Calculated properties

compound, space group, system, functional, remark, bond angle Si-O-Zr [degrees]
α-quartz SiO2, P3221, "Zr on Si's site next to interstitial O, charge -2, C1 symmetry, atom: the defect's O, with 1 Si and 1 Zr as neighbours", DFT (r2SCAN), further local modes may be missing, 163